Simulation summary

A neutral Co-on-Al antisite (Co<sub>Al</sub>) (site 4 of 4) in CoAl<sub>7</sub> [P-6m2] (Al-rich limit, 32-atom supercell) was studied in GGA-PBEsol, where its E<sub>f</sub> equals -0.03 eV. Within SevenNet-0 (machine-learned potential), a (110)-oriented surface of TiSi [Fm-3m] (t<sub>film</sub> = 5.4 Å) is found to have a surface energy γ of 1.76 J m-2.